DFT results

Q: What does r2SCAN+rVV10 give for the reaction Si-N + H2S → Si-SH + H-N of one molecule with one Si-N bond in hydrogenated amorphous silicon carbonitride (SiCN:H) with 39% H (modelled as Si36N22C28H54) (at one 1.75 Å bond picked as typical, with the attacked Si bonded to 1 N and 3 C, and the leaving N to 3 Si at angles of 119° and 143° to the bond, with the molecule beside it, before it reacts) (remark: the glass is a bond-switching model)?
A: The d(Si–N) between the attacked and leaving atoms is 1.75 Å, the separation between the Si under attack and the incoming molecule's S is 4.37 Å, the distance of the transferred hydrogen atom from the molecule's sulfur atom is 1.36 Å and the distance between the leaving N and the transferred H is 4.83 Å.

Q: What does r2SCAN+rVV10 give for the reaction Si-N + H2O → Si-OH + H-N of one molecule with one Si-N bond in a-Si$_{2}$N$_{2}$O (at one 1.88 Å bond picked for a low transition state, with the attacked Si bonded to 4 N, and the leaving N to 3 Si at angles of 89° and 156° to the bond, in the product) (remark: a learned potential made the glass)?
A: The d(Si–N) between the attacked and leaving atoms is 3.01 Å, the separation between the Si under attack and the incoming molecule's O is 1.64 Å, the distance of the transferred hydrogen atom from the molecule's oxygen atom is 1.79 Å and the distance between the leaving N and the transferred H is 1.02 Å.

Q: What does r2SCAN+rVV10 give for the reaction Si-N + CH3OH → Si-OCH3 + H-N of one molecule with one Si-N bond in amorphous Si$_{44}$N$_{62}$H$_{26}$ (a model of SiN:H at 20 at.% H concentration) (at one 1.74 Å bond picked as typical, with the attacked Si bonded to 1 H and 3 N, and the leaving N to 3 Si at angles of 111° and 126° to the bond, in the product) (remark: the glass is a bond-switching model; the attacked bond doesn't fully break)?
A: The d(Si–N) between the attacked and leaving atoms is 1.90 Å, the separation between the Si under attack and the incoming molecule's O is 1.84 Å, the distance of the transferred hydrogen atom from the molecule's oxygen atom is 1.87 Å and the distance between the leaving N and the transferred H is 1.03 Å.

Q: What does r2SCAN+rVV10 give for the reaction Si-N + H2O → Si-OH + H-N of one molecule with one Si-N bond in amorphous Si4O5N2 (at one 1.84 Å bond picked for a low transition state and for a low product, with the attacked Si bonded to 3 O and 1 N, and the leaving N to 3 Si at angles of 110° and 142° to the bond, with the molecule beside it, before it reacts) (remark: a learned potential made the glass)?
A: The d(Si–N) between the attacked and leaving atoms is 1.96 Å, the separation between the Si under attack and the incoming molecule's O is 1.87 Å, the distance of the transferred hydrogen atom from the molecule's oxygen atom is 0.99 Å and the distance between the leaving N and the transferred H is 3.36 Å.

Task: estimate the r2SCAN+rVV10 result for the reaction Si-N + H2O → Si-OH + H-N of one molecule with one Si-N bond in a-Hf$_{2}$Si$_{2}$O$_{5}$N$_{2}$ (at one 1.7 Å bond picked as typical, with the attacked Si bonded to 2 O and 2 N, and the leaving N to 3 Si at angles of 122° and 123° to the bond, in the product) (remark: a learned potential made the glass; other bonds change too; the attacked bond doesn't fully break).
Answer: d(Si–N) between the attacked and leaving atoms 1.87 Å, separation between the Si under attack and the incoming molecule's O 1.78 Å, distance of the transferred hydrogen atom from the molecule's oxygen atom 3.55 Å and distance between the leaving N and the transferred H 1.03 Å

Task: estimate the r2SCAN+rVV10 result for the reaction Si-N + H2S → Si-SH + H-N of one molecule with one Si-N bond in a-Si$_{3}$N$_{4}$ (at one 1.78 Å bond picked for a low transition state, with the attacked Si bonded to 4 N, and the leaving N to 3 Si at angles of 108° and 112° to the bond, in the product) (remark: a learned potential made the glass; other bonds change too; the molecule splits at another bond first; the attacked bond doesn't fully break).
Answer: d(Si–N) between the attacked and leaving atoms 2.01 Å, separation between the Si under attack and the incoming molecule's S 2.31 Å, distance of the transferred hydrogen atom from the molecule's sulfur atom 2.17 Å and distance between the leaving N and the transferred H 1.06 Å

Q: What does r2SCAN+rVV10 give for the reaction Si-N + H2O → Si-OH + H-N of one molecule with one Si-N bond in amorphous SiOCN with 11% H (modelled as Si40O40N18C10H14) (at one 1.75 Å bond picked for a low product, with the attacked Si bonded to 2 O and 2 N, and the leaving N to 3 Si at angles of 125° and 126° to the bond, with the molecule beside it, before it reacts) (remark: the glass is a bond-switching model)?
A: The d(Si–N) between the attacked and leaving atoms is 1.76 Å, the separation between the Si under attack and the incoming molecule's O is 3.51 Å, the distance of the transferred hydrogen atom from the molecule's oxygen atom is 0.97 Å and the distance between the leaving N and the transferred H is 4.62 Å.

Q: What does r2SCAN+rVV10 give for the reaction Si-N + HF → Si-F + H-N of one molecule with one Si-N bond in amorphous hydrogenated silicon carbonitride (a-SiCN:H) containing 21 at.% hydrogen (Si$_{46}$N$_{32}$C$_{26}$H$_{28}$ model) (at one 1.79 Å bond picked for a low product, with the attacked Si bonded to 1 H and 3 N, and the leaving N to 3 Si at angles of 89° and 120° to the bond, in the product) (remark: the glass is a bond-switching model)?
A: The d(Si–N) between the attacked and leaving atoms is 3.54 Å, the separation between the Si under attack and the incoming molecule's F is 1.62 Å, the distance of the transferred hydrogen atom from the molecule's fluorine atom is 3.91 Å and the distance between the leaving N and the transferred H is 1.03 Å.